Simulation summary

Task: estimate the r²SCAN result for an H atom (neighbours Zn at 1.74 Å (which has 4 O), In at 2.12 Å (4 O); nearest O at 2.25 and 2.40 Å; H at 2.13 Å) with the most spin in its sphere at an O vacancy holding two H (charge +1; as two H on metals; the missing O was bonded to 2 In, 1 Ga and 1 Zn; nearest metals In at 2.1 Å, Zn at 2.2 Å, Ga at 2.3 Å, In at 2.7 Å and Zn at 3.1 Å) in amorphous InGaZnO4 (remark: a learned potential made the glass; the structure isn't a minimum in HSE06; this form is never the stable one in HSE06).
Answer: ¹H isotropic hyperfine coupling constant 861 MHz, smallest-magnitude eigenvalue of the ¹H hyperfine matrix 858 MHz, second-strongest principal hyperfine coupling to the hydrogen-1 nucleus 860 MHz and principal value of A(¹H) with the largest magnitude 865 MHz